formula	symmetry	case	theory	result
double perovskite BYNO	-	O 1s core electrons	hybrid DFT (HSE06)	core-level-to-VBM binding energy difference 526.15 eV
B4C (boron carbide)	Cm	B 1s core electrons	hybrid DFT (HSE06)	core-level-to-VBM binding energy difference 186.85 eV
C8H8CuN6O4	P21/c	O 1s core electrons, reference: IrO2, in space group 136	DFT (r2SCAN)	core-level-to-VBM binding energy difference 532.31 eV; core-level shift 2.31 eV; initial-state term of the binding energy shift ΔEB 0.30 eV; final-state screening contribution to the chemical shift 2.02 eV
Ta4SrO11	P6322	O 1s core electrons, reference: IrO2, in space group 136	DFT (r2SCAN)	core-level-to-VBM binding energy difference 527.81 eV; core-level shift -2.19 eV; initial-state term of the binding energy shift ΔEB -3.65 eV; final-state screening contribution to the chemical shift 1.46 eV
V2MgO5	Cmcm	Mg 2p3/2 core electrons	hybrid DFT (HSE06)	core-level-to-VBM binding energy difference 48.28 eV
InVO4 (indium vanadate)	C2/m	In 3d core electrons, reference: indium, in space group 139	DFT (r2SCAN)	core-level-to-VBM binding energy difference 442.76 eV; core-level shift -1.14 eV; initial-state term of the binding energy shift ΔEB -2.69 eV; final-state screening contribution to the chemical shift 1.56 eV
Hf3TiO8	I-42m	Hf 4f7/2 core level	hybrid DFT (HSE06)	core-level-to-VBM binding energy difference 13.64 eV
ordered Hf0.75Zr0.25O2	I-42m	Hf 4f core electrons, reference: hafnium, in space group 194	DFT (r2SCAN)	core-level-to-VBM binding energy difference 14.15 eV; core-level shift -0.05 eV; initial-state term of the binding energy shift ΔEB -1.93 eV; final-state screening contribution to the chemical shift 1.88 eV
Bi3SbTe6	R-3m	Sb 3d5/2 core electrons	hybrid DFT (HSE06)	core-level-to-VBM binding energy difference 525.93 eV
cadmoselite (cadmium selenide)	-	Se 3d core electrons, reference: 2H-NbSe2, in space group 194	DFT (r2SCAN)	core-level-to-VBM binding energy difference 53.11 eV; core-level shift 0.01 eV; initial-state term of the binding energy shift ΔEB -0.66 eV; final-state screening contribution to the chemical shift 0.67 eV
cubic GeTe	Fm-3m	Ge 3d5/2 core level	hybrid DFT (HSE06)	core-level-to-VBM binding energy difference 29.45 eV
ZnBa2O3	C2/c	O 1s core electrons	hybrid DFT (HSE06)	core-level-to-VBM binding energy difference 526.24 eV
stannite-type silver zinc tin sulfide	-	S 2p core electrons, reference: 2H-TaS2, in space group 194	DFT (r2SCAN)	core-level-to-VBM binding energy difference 161.50 eV; core-level shift 0.69 eV; initial-state term of the binding energy shift ΔEB 0.24 eV; final-state screening contribution to the chemical shift 0.45 eV
hexagonal molybdenum disilicide	-	Mo 3d core electrons, reference: molybdenum, in space group 229	DFT (r2SCAN)	core-level-to-VBM binding energy difference 227.94 eV; core-level shift 0.04 eV; initial-state term of the binding energy shift ΔEB -0.11 eV; final-state screening contribution to the chemical shift 0.14 eV
InKP2S7	C2	In 3d core electrons, reference: indium, in space group 139	DFT (r2SCAN)	core-level-to-VBM binding energy difference 443.86 eV; core-level shift -0.04 eV; initial-state term of the binding energy shift ΔEB -1.14 eV; final-state screening contribution to the chemical shift 1.10 eV
Ba2In2O5	Ima2	Ba 3d5/2 core level	hybrid DFT (HSE06)	core-level-to-VBM binding energy difference 773.67 eV